gaseous SiEt(NMe2)3⁺, doublet, cation of: tris(dimethylamino)(ethyl)silane; ωB97X-D3(BJ); lowest Hirshfeld spin population of any NMe2 ligand: 0.00; highest net Hirshfeld spin carried by any one N(CH3)2 ligand: 0.55